Calculated properties

ordered CaMg0.75Zn0.25 (P4/mmm, tetragonal) was studied in DFT-r2SCAN, where its Ca–Zn nearest-neighbor distance equals 3.21 Å and its Ca–Mg nearest-neighbor distance equals 3.42 Å.

Rb3MoO4 (Pmn2_1, orthorhombic) was studied in r2SCAN+U+rVV10, where its Mo–O nearest-neighbor distance equals 1.83 Å and its Rb–O nearest-neighbor distance equals 2.69 Å.

TiCo4Cu (F-43m, cubic) was studied in DFT-r2SCAN, where its distance between nearest cobalt atoms equals 2.33 Å, its Co–Cu nearest-neighbor distance equals 2.74 Å and its Ti–Co nearest-neighbor distance equals 2.74 Å.

Within DFT-r2SCAN, TiCrNi14 (P4/mmm, tetragonal) is found to have a distance between nearest nickel atoms of 2.46 Å, a Cr–Ni nearest-neighbor distance of 2.49 Å and a Ti–Ni nearest-neighbor distance of 2.49 Å.

Within r2SCAN+U+rVV10, KMn2InBr6 (C2/c, monoclinic) is found to have a Mn–Br nearest-neighbor distance of 2.46 Å, an In–Br nearest-neighbor distance of 3.15 Å and a K–Br nearest-neighbor distance of 3.27 Å.

RbPb2NpCl8 (Pmmm) was studied in r2SCAN+rVV10, where its Np–Cl nearest-neighbor distance equals 2.84 Å, its Pb–Cl nearest-neighbor distance equals 2.85 Å and its Rb–Cl nearest-neighbor distance equals 3.14 Å.

Within DFT-r2SCAN, Ni6PtB3 (P2_1/m, monoclinic) is found to have a Ni–B nearest-neighbor distance of 1.95 Å and a Pt–B nearest-neighbor distance of 2.20 Å.

Within DFT-r2SCAN, Rb3KCd2H8 (P-3m1) is found to have a Cd–H nearest-neighbor distance of 1.78 Å, a K–H nearest-neighbor distance of 2.56 Å and a Rb–H nearest-neighbor distance of 2.70 Å.